First-principles data

Task: estimate the DFT-PBEsol result for ScTiGe (space group P4/nmm).
Answer: volume 18.0 Å³/atom

Q: What does DFT-PBEsol give for ScInSe2 (space group R3m, #160)?
A: The theoretical band gap is 0.00 eV.

Q: What does DFT-r2SCAN give for MgCo2In (space group P4/mmm)?
A: The density of states within about 0.4 eV of the Fermi level is 0.848 states/eV per atom.

Task: estimate the rev-vdW-DF2 result for Ga2TeS (space group P6_3mc, #186).
Answer: hole mass (harmonic mean over directions) 0.382 m_e

Q: What does DFT-PBEsol give for SnPbTe2 (space group P-6m2, #187) (superlattice period 2 + 2)?
A: The volume is 32.8 Å³/atom.

Task: estimate the PET-OMAD-S (machine-learned potential) result for KNaCd2Sb2 (space group P-3m1, #164).
Answer: shear modulus (Hill average) 13.04 GPa, Young's modulus (Hill average) 32.93 GPa, elastic constant C11 61.85 GPa, elastic constant C12 21.77 GPa, elastic constant C13 13.48 GPa and elastic constant C33 20.95 GPa

Task: estimate the SOGGA result for a sheet of Mn2SSe2.
Answer: magnetic moment 1.56 μB/atom

Task: estimate the DFT-r2SCAN result for SrIrRhB2 (space group F222, #22) (superlattice period 1 + 1).
Answer: density 8.800 g/cm³, mean distance to the nearest neighbour 2.299 Å, lattice constant a 6.060 Å, lattice constant b 9.430 Å, lattice constant c 10.68 Å and mean distance from Ir to its 4 nearest neighbours 2.114 Å

Task: estimate the DFT-r2SCAN result for MgNbFe2 (space group Fm-3m, #225) (remark: doubtful).
Answer: volume 15.2 Å³/atom

Task: estimate the MS-PBEl result for ScSe (space group P63/mmc) (remark: doubtful: it includes the strain energy of another functional's geometry).
Answer: formation energy -1.62 eV/atom

Q: What does PBEsol+SOC give for A-type Ce2O3?
A: The density of states within about 0.4 eV of the Fermi level is 1.941 states/eV per atom, the largest spin moment on one atom is 0.856 μB and the largest orbital moment on one atom, in size is 0.586 μB.

Q: What does SCAN give for rutile NbO2 (space group P42/mnm)?
A: The density of states within about 0.4 eV of the Fermi level is 0.429 states/eV per atom.

Task: estimate the RPA@r²SCAN result for AlSb (space group P6_3/mmc, #194).
Answer: formation energy -0.07 eV/atom
In experiments on AlSb (zincblende, F-43m), the formation enthalpy is -50.2 kJ/mol, or -0.26 eV/atom (300 K).

Q: What does DFT-PBEsol give for Pt3PdCoNiSi3Ge3 (space group P1, #1) (superlattice period 2 + 2)?
A: The density of states within about 0.4 eV of the Fermi level is 0.199 states/eV per atom.

Q: What does DFT-PBEsol give for Hf2Zr2C2SeS (space group P3m1, #156) (superlattice period 2 + 2)?
A: The density of states within about 0.4 eV of the Fermi level is 0.199 states/eV per atom.

Task: estimate the DFT-r2SCAN result for Li2RuIrNi2Ga2 (space group P-4m2, #115) (superlattice period 1 + 1).
Answer: density 9.667 g/cm³, mean distance to the nearest neighbour 2.496 Å, lattice constant a 4.094 Å, lattice constant c 5.781 Å, mean distance from Ir to its 8 nearest neighbours 2.505 Å and mean distance from Ru to its 8 nearest neighbours 2.507 Å

Q: What does SevenNet-l3i5 (machine-learned potential) give for AgHgAlGaO4 (space group P-6m2) (2 + 2 superlattice)?
A: The shear modulus (Hill average) is 40.61 GPa, the Young's modulus (Hill average) is 110.2 GPa, the elastic constant C11 is 229.1 GPa, the elastic constant C12 is 91.94 GPa, the elastic constant C13 is 52.30 GPa and the elastic constant C33 is 307.0 GPa.

Task: estimate the DFT-HSE06 result for BaCaMg4Sb4 (space group Cmme, #67) (superlattice period 2 + 2).
Answer: onset of strong absorption (10 per μm) 2.034 eV, reflectance at 589 nm 41.95 %, refractive index at 589 nm 4.580, extinction coefficient at 589 nm 0.653, refractive index at 193 nm 0.936 and extinction coefficient at 193 nm 2.238

Task: estimate the BEEF-vdW result for AgAuCu4 (space group Amm2, #38) (superlattice period 1 + 1) (remark: doubtful: it includes the strain energy of another functional's geometry).
Answer: formation energy 0.05 eV/atom

Q: What does PET-OMat-S (machine-learned potential) give for TaNbMn2Fe2 (space group Imm2) (1 + 1 superlattice)?
A: The volume is 13.0 Å³/atom.

Task: estimate the DFT-PBEsol result for V3Mo3Sn2 (space group R32, #155) (superlattice period 1 + 1).
Answer: volume 15.4 Å³/atom

Task: estimate the DFT-r2SCAN result for TaCoMo (space group P-4m2, #115) (superlattice period 2 + 2).
Answer: volume 14.7 Å³/atom

Q: What does PET-OMat-S (machine-learned potential) give for Ba4PbP (space group P4/mmm, #123)?
A: The bulk modulus is 21 GPa.

Q: What does HSE06+D3(BJ) give for HfZrTi2Te8 (space group P2/m, #10) (superlattice period 1 + 1)?
A: The density of states within about 0.4 eV of the Fermi level is 0.240 states/eV per atom.